{"compound": "hydroxylated α-cristobalite SiO₂(101) (single silanols, 4.9 OH/nm²)", "system": "reaction O-SnBr3* + H2O → O-SnBr2(OH)* + HBr (co-reactant's ligand exchange; following O-H* + SnBr4 → O-SnBr3* + HBr; the grafted Sn is bonded to one O of the surface), 1.63 nm² cell", "method": "rev-vdW-DF2//r²SCAN+rVV10", "remark": "r2SCAN+rVV10 missed its lab check on barriers", "Ea (from the adsorbed state) [eV]": 1.06, "E(TS) − E(separated reactants) [eV]": 0.20, "reverse barrier from the adsorbed products [eV]": 0.10, "overall ΔE‡ including the desorption step (greatest rise from any state to any that follows it) [eV]": 1.41}
{"compound": "H-Si(110) surface with each top Si atom singly terminated", "system": "etch step (*Si)(*SiH)Si(OH)2 + HF(g) → (*SiH)SiF(OH)2 + *SiH (HF breaking the Si-Si back bond; once the site has reacted with 1 H2O), 1.25 nm² cell", "method": "HSE06-D3(BJ)//r²SCAN+rVV10 with a ωB97M-V cluster correction", "remark": "r2SCAN+rVV10 missed its lab check on barriers", "energy barrier from the adsorbed reactants to the transition state [eV]": 1.64, "ΔE‡ measured from the separated reactants [eV]": 1.15, "reverse activation energy [eV]": 3.23}
{"compound": "amorphous Si3N4 with 4.3 F and 4.3 NH per nm²", "system": "etch step (*N)2(*NH)SiF + HF(g) → (*N)(*NH)SiF2 + *NH (HF breaking the Si-N back bond (to *N)), at the Si that starts bonded to F at 1.59, N at 1.69, N at 1.80 and N at 1.84 Å, whose 1.80 Å bond breaks, 1.16 nm² cell", "method": "rev-vdW-DF2//r²SCAN+rVV10", "remark": "r2SCAN+rVV10 missed its lab check on barriers; its edge-sharing tetrahedra may be unusually reactive; one patch of a glass that a learned potential made; one site of one small amorphous model; the surface is metastable, as it has a lower form", "energy barrier from the adsorbed reactants to the transition state [eV]": 1.16, "ΔE‡ measured from the separated reactants [eV]": 0.69}
{"compound": "fluorinated bixbyite In₂O₃(111) with 3.4 F/nm²", "system": "ligand transfer F* + SiCl3(CH3) → Cl* + SiFCl2(CH3), which hands Cl to a top In atom (originally bonded to 3 O and 3 F), 1.78 nm² cell", "method": "r²SCAN+rVV10", "remark": "this method missed its lab check on barriers; the reagent may bind far more strongly at the surface's O", "intrinsic activation energy (relative to the adsorbed reactant) [eV]": 0.78, "Ea,overall (largest rise from any state to a later one, incl. desorption) [eV]": 0.78}
{"compound": "H-terminated Si(001)-(2×1)", "system": "reaction Ga(CH3)3(g) + H* → Ga(CH3)2* + CH4(g) (exchange with a surface group; the two bonds swap partners) at a surface Ge atom next to Ge, 2.36 nm² cell", "method": "RPBE//r²SCAN+rVV10", "remark": "not checked against measurements", "Ea (from the adsorbed state) [eV]": 0.95, "E(TS) − E(separated reactants) [eV]": 1.22, "reverse barrier from the adsorbed products [eV]": 1.85, "overall ΔE‡ including the desorption step (greatest rise from any state to any that follows it) [eV]": 1.22}
{"compound": "H-passivated In₀.₅Ga₀.₅P(001) with a 2×2 reconstruction", "system": "reaction Ga(C2H5)3(g) + H* → Ga(C2H5)2* + C2H6(g) (exchange with a surface group; the molecule's C atom bonds to the surface group's H atom, and the rest of the molecule stays on the surface) at a surface P atom, one H on each dimer, 1.28 nm² cell", "method": "HSE06-D3(BJ)//r²SCAN+rVV10", "remark": "not checked against measurements; one random arrangement of the alloy", "activation barrier from the adsorbed state [eV]": 0.99, "apparent barrier referenced to separated reactants [eV]": -0.51, "reverse barrier from the adsorbed products [eV]": 1.27, "Ea,overall incl. desorption (largest energy increase from any state to a later one) [eV]": 0.99}
{"compound": "hydrogen-terminated AlN(0001) surface", "system": "reaction AlCH3(g) + H* → AlH(CH3)* (insertion in a surface bond) at a surface Al atom, H on three top atoms in four, 1.00 nm² cell", "method": "HSE06-D3(BJ)//r²SCAN+rVV10", "remark": "not checked against measurements", "activation barrier from the adsorbed state [eV]": 1.48, "apparent barrier referenced to separated reactants [eV]": -1.91, "reverse activation energy [eV]": 1.18}
{"compound": "bromine-passivated Ge(100)-2×1 surface with one bromine atom on each dimer atom", "system": "etch step (*Ge)2(*GeBr)GeBr + HF(g) → (*Ge)2(*GeBr)GeF + HBr(g) (HF replacing Br), 1.28 nm² cell", "method": "HSE06-D3(BJ)//r²SCAN+rVV10 with a ωB97M-V cluster correction", "remark": "r2SCAN+rVV10 missed its lab check on barriers", "energy barrier from the adsorbed reactants to the transition state [eV]": 1.35, "ΔE‡ measured from the separated reactants [eV]": 1.15, "reverse barrier from the adsorbed products [eV]": 0.78, "effective activation energy Ea,eff (largest rise from any state to any subsequent state, desorption included) [eV]": 1.35}
{"compound": "bare (111) surface of cubic bixbyite Y₂O₃", "system": "etch step (*Cl)2(*O)2(*OH)3YCl → the surface without it + YCl3(g) (YCl3 leaving; once the site has reacted with 3 HCl), 1.94 nm² cell", "method": "r²SCAN+rVV10", "remark": "not checked against measurements; it's only for a move to another site; the saddle may be that of another motion", "forward barrier height ΔE‡ [eV]": 2.29, "reverse barrier from the adsorbed products [eV]": 0.59, "effective activation energy Ea,eff (largest rise from any state to any subsequent state, desorption included) [eV]": 5.58}
{"compound": "amorphous LaAlO₃ network", "system": "reaction Al-O + H2O → Al-OH + H-O of one molecule with one Al-O bond, at the bond with the lowest transition state found", "method": "r²SCAN on r²SCAN+rVV10 geometries", "remark": "barely checked against measurements; a learned potential made the glass; probably about 0.2 eV too low, to judge by coupled cluster on molecules; the search is unsure in glasses with a metal; the molecule may have easier ways to react; the attacked bond doesn't fully break; includes the molecule's move from another atom, where it may react more easily", "energy barrier relative to the most stable pre-reaction complex at the bond [eV]": 0.05}
{"compound": "amorphous TiO2", "system": "reaction Ti-O + H2S → Ti-SH + H-O of one molecule with one Ti-O bond, at one 1.88 Å bond picked for a low transition state, with the attacked Ti bonded to 6 O, and the leaving O to 3 Ti at angles of 94° and 131° to the bond", "method": "rev-vdW-DF2 on r²SCAN+rVV10 geometries", "remark": "barely checked against measurements; a learned potential made the glass; other bonds change too; probably about 0.2 eV too low, to judge by coupled cluster on molecules; the search is unsure in glasses with a metal; the attacked bond doesn't fully break; a higher saddle may lie on the way", "energy barrier relative to the most stable pre-reaction complex at the bond [eV]": 0.52}
{"compound": "fluorinated wurtzite ZnO(101̄0) slab with 11.9 F per nm² of surface", "system": "etch step *ZnF + *O + HF(g) + HF(g) → *ZnF-F + *O-H + HF(g), where F is shared with Zn and Zn (HF splitting its H-F bond over ZnF and O, with a second HF as the proton's relay), at a site with one Zn that starts bonded to O at 1.88, O at 1.93, O at 1.99 and F at 2.05 Å, 1.34 nm² cell", "method": "rev-vdW-DF2//r²SCAN+rVV10", "remark": "not checked against measurements; a barrierless path may exist; a higher saddle may lie on the way; the saddle covers only a later part of the step; the saddle may be that of another motion; the surface is metastable, as it has a lower form", "activation barrier with respect to the path's initial configuration [eV]": 0.02, "ΔE‡ measured from the separated reactants [eV]": -1.41, "effective activation energy Ea,eff (largest rise from any state to any subsequent state, desorption included) [eV]": 0.69}